{"compound": "monoclinic nickel niobium oxide NiNbO4", "space_group": "#12", "system": "(001) surface, 18.4 Å film", "method": "r²SCAN", "surface energy [J/m²]": 0.40}
{"compound": "rhombohedral lead tin selenide PbSnSe2", "space_group": "#166", "system": "(11-20) surface, 10.6 Å film", "method": "PET-OMat-S (machine-learned potential)", "surface energy [J/m²]": 0.37}
{"compound": "orthorhombic intermetallic MgLa2", "space_group": "#63", "system": "(100) surface, 7.6 Å film", "method": "PET-OMat-S (machine-learned potential)", "surface energy [J/m²]": 0.70}
{"compound": "tetragonal intermetallic Ni8Al", "space_group": "#139", "system": "(001) surface, 7.0 Å film", "method": "PET-OMat-S (machine-learned potential)", "surface energy [J/m²]": 2.38}
{"compound": "monoclinic intermetallic Sr3Mg2Al4", "space_group": "#12", "system": "(010) surface, 4.8 Å film", "method": "HSE", "remark": "doubtful: it includes the strain energy of another functional's geometry", "surface energy [J/m²]": 0.56}
{"compound": "tetragonal intermetallic Ti5Au2Al", "space_group": "#139", "system": "(100) surface, 10.0 Å film", "method": "EAM (force field)", "surface energy [J/m²]": 1.17}
{"compound": "BaCF", "space_group": "C2/m", "system": "(010) surface, 8.7 Å film", "method": "PET-MAD-S 1.6 (machine-learned potential)", "surface energy [J/m²]": 0.57}
{"compound": "BaAu2GeTe4", "space_group": "I222", "system": "(010) surface, 15.9 Å film", "method": "r²SCAN+SOC", "remark": "doubtful: it includes the strain energy of another functional's geometry", "surface energy [J/m²]": 0.16}